RPBE//r²SCAN+rVV10 run on Ru (0001), bare, reaction C2H5O* + H2O → EtOH + OH* at a full inhibitor layer of ethanol (bound by EtOH → C2H5O* + ½ H2; 5.7 per nm²), in-plane cell area 1.57 nm² (remark: r2SCAN+rVV10 missed its lab check on layers' densities and losses) finished: adsorbed-product state energy with respect to the isolated reactants = 0.37 eV, net reaction energy with reactants and products at infinite separation = -0.51 eV, product desorption energy = -0.87 eV
rev-vdW-DF2 run on reaction NO* → N* + O* on N-terminated ε-TaN(10-11) (remark: not checked against measurements) finished: energy change of the surface reaction, each species adsorbed on its own = -2.80 eV
rev-vdW-DF2 run on loss of one I atom from adsorbed SiClI3 to the surface, forming SiClI2* and I*, on Si-terminated TiSi2 (C54) (111) (remark: not checked against measurements) finished: energy change of the surface reaction, each species adsorbed on its own = -1.23 eV
optB88-vdW//rev-vdW-DF2 run on the reaction CH2* → CH* + H* on Ir(111) precovered with 5.8 I per nm², 1.03 nm² cell (remark: not checked against measurements; an adsorbed state may be short-lived) finished: energy change of the surface reaction, each species adsorbed on its own = -0.58 eV
optB88-vdW//rev-vdW-DF2 run on CH3NCN* → CH3N* + CN* on Si-terminated CoSi2(111) (remark: not checked against measurements) finished: energy change of the surface reaction, each species adsorbed on its own = 0.40 eV
RPBE//rev-vdW-DF2 run on the reaction Si(CH3)(OC(CH3)(CHC(CH3)(O)))* → SiOC(CH3)(CHC(CH3)(O))* + CH3* on Mo(110) (remark: not checked against measurements) finished: energy change of the surface reaction, each species adsorbed on its own = 0.61 eV
HSE06-D3(BJ)//r²SCAN+rVV10 run on amorphous SiO2 with 4.1×10¹⁴ OH/cm², reaction O-H* + SiMe2(tBu)(NMe2) → O-SiMe2(tBu)* + HNMe2 (SiMe2(tBu)(NMe2) = (tert-butyl)(dimethylamino)dimethylsilane), in-plane cell area 1.45 nm² (remark: not checked against measurements; one patch of a glass that a learned potential made; the slab has a lower form) finished: adsorbed-product state energy with respect to the isolated reactants = -1.59 eV, net reaction energy with reactants and products at infinite separation = -1.19 eV, product desorption energy = 0.40 eV
optB88-vdW//rev-vdW-DF2 run on reaction Ti(CH3NCH2)(N(CH3)2)Cl2* → Ti(N(CH3)2)Cl2* + CH3NCH2* on N/Ti-terminated TiN(100) (remark: this method puts whole depositions too far uphill) finished: energy change of the surface reaction, each species adsorbed on its own = 1.05 eV
rev-vdW-DF2//r²SCAN+rVV10 run on otherwise H-covered Si(001)-2×1, with one Ga atom just under the site, reaction Ge2H6(g) → GeH3* + GeH3* (dissociative adsorption) at the two atoms of one dimer (bare Si and bare Si), 2.36 nm² cell (remark: not checked against measurements; other bonds change too; the product isn't quite the equation's) finished: energy of reaction, from isolated reactants to product = -0.82 eV
rev-vdW-DF2 run on the reaction Al(CH3CH(CH2)CH3)(iPr-amd)* → Al(CH3CH(CH2)CH3)* + iPr-amd* on Al/Co-terminated CoAl(110), iPr-amd: N,N'-diisopropylacetamidinate (remark: this method puts whole depositions too far uphill) finished: energy change of the surface reaction, each species adsorbed on its own = 0.00 eV
ωB97M-V//r²SCAN+rVV10 run on OH-covered amorphous InGaZnO4 (6.9 nm⁻²), etch step *Zn + *OH + HCl(g) → *Zn-Cl + H2O(g) (HCl turning OH into H2O, with its Cl going to Zn), 1.16 nm² slab cell (remark: not checked against measurements; one patch of a glass that a learned potential made; the surface is metastable, as it has a lower form) finished: lowest reaction energy found among the sites, separated reactants to separated products = -0.83 eV
r²SCAN+rVV10//rev-vdW-DF2 run on elementary step Al(CH3)2Cl* + * → Al(CH3)Cl* + CH3* on Rh(111) (remark: this method puts whole depositions too far uphill; the slab's lower magnetic state isn't used) finished: energy change of the surface reaction, each species adsorbed on its own = -0.25 eV